Crystal, Symmetry, System, Method, Enthalpy of solution of Sr substituting for Nb [eV], Solution energy of Sr on the Nb site at saturation [eV], Sr_Nb defect relaxation volume ΔV_rel [Å^3]
TaNbC2, R-3m, dilute Sr solute, r2SCAN, 3.09, 3.40, 10.2